DFT results

1. CdAlAsSe (space group Pca21): r2SCAN, without spin-orbit coupling, averaged at 300 K, over all directions direction-averaged hole mass 0.72 mₑ
2. BaB2Se6 (space group Cmce): r2SCAN, averaged at 300 K, over all directions direction-averaged hole mass 0.78 mₑ
3. InAlO3 (space group No. 194): r2SCAN+rVV10, averaged at 300 K direction-averaged hole mass 2.01 mₑ
4. wurtzite CdTe: r2SCAN+rVV10, averaged at 300 K direction-averaged hole mass 0.85 mₑ; vs observed: CdTe (F-43m): hole mass 0.72 m_e
5. Dy3BiO3 (space group No. 12): r2SCAN+rVV10, without spin-orbit coupling, averaged at 300 K, over all directions direction-averaged hole mass 0.28 mₑ
6. Tl3VSe4 (space group I-43m): r2SCAN, averaged at 300 K, over all directions direction-averaged hole mass 1.58 mₑ
7. MgBeTe2 (space group No. 122): r2SCAN, without spin-orbit coupling, averaged at 300 K, over all directions direction-averaged hole mass 0.67 mₑ
8. orthorhombic CaBi2Ta2O9: r2SCAN+rVV10, without spin-orbit coupling, averaged at 300 K, over all directions direction-averaged hole mass 4.10 mₑ